TASK gives V_As close to the interface of Al$_2$O$_3$ and As-terminated GaAs(001) (9.4 Å into the GaAs from interface 1, the upper As-terminated (001) face of GaAs against Al2O3, at a site bonded to 4 Ga) (remark: one site in one model; a metastable level in HSE06; the defect moves or rebonds away from this site; not converged with the cell's size; the same calculation in HSE06 missed its lab check) an E$_t$ − E$_v$ (-1/-2), GaAs of 1.48 eV and an E$_t$ − E$_v$ (-2/-3), GaAs of 0.56 eV. hybrid DFT (HSE06) predicts that interstitial H near the interface of pseudomorphic Al0.25Ga0.75As on GaAs(001) (5.7 Å into the GaAs from interface 1, bonded to 1 As + 1 Ga at charge +1, bonded to 1 Ga at charge -1) (remark: one site in one model; a metastable level; its depth differs with its charge; this method missed its lab check) has an E$_t$ − E$_v$ (0/-1), GaAs of 0.36 eV, a distance below the GaAs CBM of the Fermi level at which charge states 0 and -1 have equal formation energy of 0.88 eV, an E$_t$ − E$_v$ (0/-1), Al$_{0.25}$Ga$_{0.75}$As of 0.50 eV and a distance below the Al$_{0.25}$Ga$_{0.75}$As CBM of the Fermi level at which charge states 0 and -1 have equal formation energy of 1.07 eV.